DFT results

RPBE ΔSCF on r2SCAN+rVV10 geometries gives a surface Ni atom (bonded to 4 Si, and to 2 C of the adsorbate; 0.2 Å above the adsorbate-free surface's top heavy atom) beside intact adsorbed MgCp2 on clean NiSi(010) (Pnma setting, b the shortest axis) (coverage 0.89 × 10¹⁴ cm⁻²) (remark: its lab check passed, but had no case like this; the thin slab distorts; the surface is metastable, as it has a lower form; partly dissociated, with a bond stretched by over 18%; its calibration, in a metal, may not carry over; at best metastable, as a reacted form is lower) a Ni 2p3/2 core-level binding energy (CLBE, Fermi-level reference, aligned to one measured peak) of 853.01 eV.
RPBE ΔSCF on r2SCAN+rVV10 geometries predicts that a surface Ni atom (bonded to 6 Al and 4 Ni, and to Hf of the adsorbate; 0.2 Å below the adsorbate-free surface's top heavy atom) beside intact adsorbed HfCl4 on clean (110) surface of NiAl (coverage 1.08 × 10¹⁴ cm⁻²) (remark: its lab check passed, but had no case like this) has a Ni 2p3/2 core-level binding energy (CLBE, Fermi-level reference, aligned to one measured peak) of 853.46 eV and a Ni 2p3/2 binding energy shift relative to the substrate peak of 0.59 eV.